First-principles data

[PET-OMAD-S (machine-learned potential)] Pt5PdGe2Si (space group Amm2): volume = 15 A^3/atom
[DFT-PBE] Ca2Hf2SiCl5 (space group Immm): volume = 24 A^3/atom